Computed values

According to DFT (PBEsol), Th2Rb3K5Se8 (P1, No. 1) has an energy of mixing from K4ThSe4 and Rb4ThSe4 in the C2/m structure of 3.246 meV/atom.